Compound; Symmetry; Theory; Result
Rh12CoNi3; P4/mmm, tetragonal; HSE12s; "density of states within about 0.4 eV of the Fermi level 0.530 states/eV per atom; spin polarisation near the Fermi level -55.29 %; largest spin moment on one atom 2.335 μB"
Mg3CdCu6Ga2; P3m1, trigonal; DFT-HSE06; density of states within about 0.4 eV of the Fermi level 0.186 states/eV per atom
Hf2NiAl3; P63/mmc; DFT-PBEsol; density of states within about 0.4 eV of the Fermi level 0.830 states/eV per atom
Cr2B; I4/mcm, tetragonal; v2-sregTM; density of states within about 0.4 eV of the Fermi level 0.800 states/eV per atom